Computed values

When Li on Ga's site next to Mn on Ga's site in wurtzite GaN [P63mc] (charge 0, spin 1, about Cs symmetry, nucleus: Ga with 4 N at 1.92 to 2.03 Å, 3.19 Å from the atom with the most spin, mean of 2 alike) is calculated with HSE06 (remark: the isotropic part lacks core polarization), the ⁶⁹Ga A-tensor eigenvalue of least magnitude is 24.3 MHz, the intermediate-magnitude principal value of the ⁶⁹Ga hyperfine tensor is 24.6 MHz and the ⁶⁹Ga A-tensor eigenvalue of largest magnitude is 30.1 MHz.
We ran HSE06 on gallium substituting for silicon next to fluorine substituting for carbon (Ga_Si–F_C) in 4H-SiC (4H polytype, charge +1, spin 1/2, on the hexagonal site of Si and the quasi-cubic site of C, about C1 symmetry, nucleus: Ga with 3 C at 1.94 to 1.95 Å, part of the defect, 3.44 Å from the atom with the most spin) (remark: this charge is never the stable one; the isotropic part lacks core polarization) and found that its ⁶⁹Ga A-tensor eigenvalue of least magnitude is 20.0 MHz, its intermediate-magnitude principal value of the ⁶⁹Ga hyperfine tensor is 21.1 MHz and its ⁶⁹Ga A-tensor eigenvalue of largest magnitude is 74.0 MHz.
We ran HSE06 on B on Mg's site next to Ga on Mg's site in MgO [Fm-3m] (charge +1, spin 1/2, about Cs symmetry, nucleus: Ga with 6 O at 1.96 to 2.13 Å, part of the defect, 3.47 Å from the atom with the most spin) (remark: this charge is never the stable one; the isotropic part lacks core polarization) and found that its ⁶⁹Ga A-tensor eigenvalue of least magnitude is 4.46 MHz, its intermediate-magnitude principal value of the ⁶⁹Ga hyperfine tensor is 4.86 MHz and its ⁶⁹Ga A-tensor eigenvalue of largest magnitude is 5.42 MHz.
We ran HSE06 on a hydrogen interstitial defect next to titanium substituting for gallium (H_i–Ti_Ga) in monoclinic Ga2O3 (charge +1, spin 1/2, on the Ga site with 6 O at a mean 2.00 Å, about C1 symmetry, nucleus: Ga with 6 O at 1.93 to 2.09 Å, 3.04 Å from the atom with the most spin) (remark: the isotropic part lacks core polarization) and found that its ⁶⁹Ga A-tensor eigenvalue of least magnitude is 124 MHz, its intermediate-magnitude principal value of the ⁶⁹Ga hyperfine tensor is 125 MHz and its ⁶⁹Ga A-tensor eigenvalue of largest magnitude is 129 MHz.
When a gallium vacancy next to oxygen substituting for phosphorus (V_Ga–O_P) in zinc-blende GaP [F-43m, cubic] (charge -1, spin 1/2, about C1 symmetry, nucleus: Ga with 4 P at 2.33 to 2.38 Å, 2.33 Å from the atom with the most spin) is calculated with HSE06 (remark: the isotropic part lacks core polarization), the ⁶⁹Ga A-tensor eigenvalue of least magnitude is -36.0 MHz, the intermediate-magnitude principal value of the ⁶⁹Ga hyperfine tensor is -41.3 MHz and the ⁶⁹Ga A-tensor eigenvalue of largest magnitude is -43.4 MHz.